DFT results

Within HSE06+D3(BJ), a 2D sheet of Fe1 Ni1 Te1 [P$\bar{3}$m1] (2 layers thick) (remark: doubtful) is found to have a work function of 4.56 eV. Within HSE06, Ag1 Se3 Sr1 Y1(001) [P2$_{1}$/m] (8.9 Å thin film) (remark: doubtful: it includes the strain energy of another functional's geometry) is found to have a surface energy of 0.34 J/m².